Simulation summary

orthorhombic HfFe5B2 in Immm by DFT-r2SCAN => formation energy per atom -0.29 eV/atom
tetragonal BaY2In3 in P4/mmm by DFT-r2SCAN => formation energy per atom -0.58 eV/atom
monoclinic Ta2RhSe6 in C2/m by r2SCAN+rVV10 => formation energy per atom -0.78 eV/atom
V3FePt6 in P21/m by DFT-r2SCAN => formation energy per atom -0.53 eV/atom
cubic ZrAg2Zn in F-43m by DFT-r2SCAN => formation energy per atom -0.09 eV/atom
rhombohedral CaNbO3 in R3c by DFT-r2SCAN => formation energy per atom -3.04 eV/atom
monoclinic Sr2CuRuO6 in Cm by DFT-r2SCAN => formation energy per atom -1.90 eV/atom
monoclinic CuMg(SO4)2 in P21/c by r2SCAN+U => formation energy per atom -1.79 eV/atom
rhombohedral LaIrCuZn in R3m by DFT-r2SCAN => formation energy per atom -0.44 eV/atom
tetragonal P4N4Br8 in P42/n by r2SCAN+rVV10 => formation energy per atom -0.41 eV/atom
tetragonal TiAu2 in I4/mmm by DFT-r2SCAN => formation energy per atom -0.48 eV/atom
monoclinic MnSbS2Cl in C2/m by DFT-r2SCAN => formation energy per atom -0.88 eV/atom
monoclinic NiRu2Rh2 in C2/c by DFT-r2SCAN => formation energy per atom 0.07 eV/atom
monoclinic C17H20N2 in P21 by r2SCAN+rVV10 => formation energy per atom -0.04 eV/atom
Zr3Pd2CuZn3 in P-62m by DFT-r2SCAN => formation energy per atom -0.50 eV/atom
rhombohedral NaGaTa(PO4)3 in R3c by DFT-r2SCAN => formation energy per atom -2.55 eV/atom